First-principles data

At the PBEsol level, WNb₅C₆ (P-6m2, No. 187) shows an elastic stiffness c33 of 755.8 GPa, an elastic stiffness c44 of 70.52 GPa, an isotropic Poisson ratio (VRH) of 0.314, a polycrystalline longitudinal sound velocity of 7.298 km/s, a transverse sound velocity vt of the polycrystalline aggregate of 3.797 km/s and a Debye temperature derived from elastic moduli of 566.3 K.